First-principles data

When Hf3TiTe2 in P4mm is calculated with r2SCAN+D4, the density is 9.65 g/cm³ and the states at Fermi level is 0.536 per eV per atom.
We ran r2SCAN+rVV10 on TlGaS2O8F2 in P2_1/c and found that its density is 4.73 g/cm³, its energy above competing phases is 4 meV/atom and its cohesive energy is 4.25 eV/atom.
When Hf4Mg2LiB12H in R3m is calculated with r²SCAN, the density is 7.54 g/cm³ and the states at Fermi level is 0.086 per eV per atom.
We ran r2SCAN+rVV10 on the gallium selenide GaSe in P-3m1 and found that its density is 5.01 g/cm³, its energy above competing phases is 6 meV/atom and its cohesive energy is 3.53 eV/atom. Experiment gives GaSe (hexagonal, P63/mmc) a density of 5.03 g/cm³.